Simulation summary

compound & space group & functional & result \\
\hline
YAg2Pb2 & I4/mmm & PET-OMAD-S (machine-learned potential) & elastic constant C44 7.19 GPa; Poisson's ratio (Hill average) 0.428; longitudinal speed of sound in a polycrystal 2.801 km/s; transverse speed of sound in a polycrystal 0.992 km/s; elastic Debye temperature 115.8 K \\
Ni9ZnBi2 & P4/mmm & DFT (LDA) & net moment 0.03 μB/atom \\